Calculated properties

## amorphous Si2N2O with 1.7 NH2, 3.4 OH and 3.4 NH per nm², recoil ejection of OH from the surface, single trajectory, recoil energy 7.624 eV, whole OH group kicked along the outward surface normal, 1 O–Si bond to the surface, group's O atom 1.02 Å below the topmost atom, 1.18 nm² cell, 0 K
r2SCAN molecular dynamics results
remark: a learned potential made the glass
maximum pull-back force F_max(OH): 4.16 eV/Å
outward normal displacement Δz of OH at the force maximum: 0.68 Å
angle of departure from the surface normal as the recoiling OH comes clear: 39 degrees
E_trans,∥(OH) on clearing the surface: 0.37 eV
internal kinetic energy of OH at the moment of escape: 0.04 eV
slab kinetic energy as OH clears the surface: 0.30 eV